* Mo self-diffusion along the Σ5 (310)[001] symmetric tilt grain boundary in bcc Mo: RPBE (remark: the same calculation in r2SCAN missed its lab check) vacancy formation energy E_v^f (Mo) 1.85 eV, Mo self-interstitial atom formation energy 1.96 eV
* Mo self-diffusion along the coincidence interface of Mo(110) with Ti-terminated TiN(111), matched at 14:13 surface cells, rotated by 0.8°, TiN strained by 0.2% and -2.7%: RPBE (remark: the same calculation in r2SCAN missed its lab check; an idealized interface) vacancy formation energy E_v^f (Mo) 2.59 eV, Mo self-interstitial atom formation energy 4.61 eV